Cl substituting for Cu at the (211) twin boundary in θ-CuAl2 (one solute atom per 0.74 nm²) was studied in RPBE (remark: not checked against measurements; may depend strongly on the coverage; the solute relaxes over 1 Å off that site), where its segregation energy from its most stable form, off the lattice sites beside an empty Cu site, in bulk CuAl2 (negative if bound) (most stable site) equals -0.67 eV.